DFT results

gaseous PbBr3, name: lead tribromide
functional: ωB97X-D3(BJ)
Pb–Br distance (center to ligand): 2.557 angstrom
θ_Br-Pb-Br: 109 degrees